Simulation summary

O₂* → 2 O* on O-precovered Rh(211) (16.9 O/nm²), supercell area of 1.07 nm²
functional: RPBE//rev-vdW-DF2
remark: not checked against measurements; the surface itself rearranges; the layer rearranges into a higher form than its reference, and a lower one may exist; an adsorbed state may be short-lived; the layer has a lower arrangement that the search missed; may include a further rebuilding of the surface; the layer is metastable; the products may have a lower form, or attract
reaction energy (each species adsorbed separately): -0.76 eV

CH₃CO* → CH₃C* + O* on Ru(0001)
functional: rev-vdW-DF2
remark: not checked against measurements
reaction energy (each species adsorbed separately): -1.22 eV

otherwise bare Si(001)-(2×1) strained −3.0% in plane, reaction BH2* → BH* + H* (decomposition of an adsorbed fragment; the group's H moves to a surface Si atom that is three or more bonds from its site, and its B atom bonds to a surface Si atom that is two bonds from its site) at the two atoms of one dimer (Si-BH2 and Si-H), 2.22 nm² supercell
functional: HSE06-D3(BJ)//r2SCAN+rVV10
remark: not checked against measurements; the surface rearranged as it relaxed
reaction energy (to the product, at the best site found): -0.66 eV

amorphous SiO2 with 4.1 OH per nm², reaction O-H* + MoCl5 → O-MoCl4* + HCl at a full inhibitor layer of butanoic acid (bound by nPrCOOH + OH* → C4H7O2* + H2O; 3.4 per nm²), less one molecule per cell,, 1.45 nm² cell
functional: r2SCAN+rVV10
remark: not checked against measurements; one patch of a glass that a learned potential made; the separated products may be too high; the slab has a lower form
reaction energy (from the separated reactants to the separated products): -0.70 eV

the reaction Mo(C6H6)(CO)3* + O* → Mo(C6H6)(CO)2* + CO2* on Mo(110)
functional: RPBE//rev-vdW-DF2
remark: this method puts whole depositions too far uphill
reaction energy (each species adsorbed separately): 1.19 eV

amorphous Al₂O₃ surface bearing 7.2 OH groups per nm², reaction [C4H9O3P]H* + Hf(NMe2)4 → [C4H9O3P]Hf(NMe2)3* + HNMe2 (Hf(NMe2)4 = tetrakis(dimethylamido)hafnium) at a full inhibitor layer of butylphosphonic acid (bound by BuPO3H2 + OH* → PC4H10O3* + H2O; 5.4 per nm²), less one molecule per cell,, surface cell area 1.11 nm²
functional: rev-vdW-DF2//r2SCAN+rVV10
remark: not checked against measurements; one patch of a glass that a learned potential made; the reference layer relaxed to a lower form; the slab has a lower form
reaction energy (from the separated reactants to the adsorbed products): -1.93 eV
reaction energy (from the separated reactants to the separated products): -1.71 eV

elementary step SiBr₄* → SiBr₃* + Br* on Si-terminated MoSi₂(101̄1) (hexagonal phase)
functional: r2SCAN+rVV10//rev-vdW-DF2
remark: not checked against measurements; the surface itself rearranges
reaction energy (each species adsorbed separately): -1.24 eV

reaction SiH3Cl* → SiH3* + Cl* on Si-terminated C54-TiSi2(111) precovered with 10.3 Cl per nm², supercell area of 1.36 nm²
functional: rev-vdW-DF2
remark: not checked against measurements; the surface itself rearranges; the layer rearranges into a lower form than its reference; the layer has a lower arrangement that the search missed; may include a further rebuilding of the surface
reaction energy (each species adsorbed separately): 0.75 eV

otherwise H-terminated Si₀.₅Ge₀.₅(001)-(2×1), coherently strained to Si (−2.0% strain), reaction Cl* + H* → HCl(g) (recombinative desorption) at the two atoms of one dimer (Ge-Cl and Ge-H), 2.36 nm² supercell
functional: HSE06-D3(BJ)//r2SCAN+rVV10 with a ωB97M-V cluster correction
remark: not checked against measurements; one random arrangement of the alloy
reaction energy (to the separated products): 2.15 eV
reaction energy (to the adsorbed products, before desorption): 1.85 eV
desorption energy of the gaseous product: 0.30 eV

SiI₂CH₃* → SiICH₃* + I* on Cu(111)
functional: rev-vdW-DF2
remark: not checked against measurements
reaction energy (each species adsorbed separately): 0.64 eV

splitting of chemisorbed SiHF into adsorbed SiH and a fluorine adatom on Si-terminated CoSi₂(111)
functional: optB88-vdW//rev-vdW-DF2
remark: not checked against measurements
reaction energy (each species adsorbed separately): 0.29 eV

splitting of chemisorbed AlH(CH₃O) into adsorbed Al(CH₃O) and a hydrogen adatom on Al-terminated Al₃Ta(110)
functional: optB88-vdW//rev-vdW-DF2
remark: this method puts whole depositions too far uphill
reaction energy (each species adsorbed separately): 0.84 eV

CCHCHCHC* → CCHCHCC* + H* on Ir(211)
functional: optB88-vdW//rev-vdW-DF2
remark: not checked against measurements
reaction energy (each species adsorbed separately): 0.10 eV

reaction RhCp(CO)2* → Rh(CO)2* + (Cp)* on Si-terminated MnP-type RhSi(011) (axes b < a < c)
functional: optB88-vdW//rev-vdW-DF2
remark: this method puts whole depositions too far uphill
reaction energy (each species adsorbed separately): -0.94 eV

bare NiSi(010) slab cut from the Pnma cell with b as its shortest edge, reaction Ru(tmm)(CO)3 → Ru(tmm)(CO)2* + CO* (with further changes of bonds; Ru(tmm)(CO)3 = tricarbonyl(trimethylenemethane)ruthenium), surface cell area 1.13 nm²
functional: rev-vdW-DF2//r2SCAN+rVV10
remark: not checked against measurements; other bonds change too; the slab has a lower form
reaction energy (from the separated reactants to the adsorbed products): -1.78 eV

clean strained Si(001)-(2×1), ε_∥ = −1.5%, reaction As (second layer) + Si (top layer) → As (top layer) + Si (second layer) (direct exchange between the top two layers; the two bonded atoms swap places directly, with no adatom or vacancy to help), 2.29 nm² supercell
functional: rev-vdW-DF2//r2SCAN+rVV10
remark: not checked against measurements
reaction energy: -0.92 eV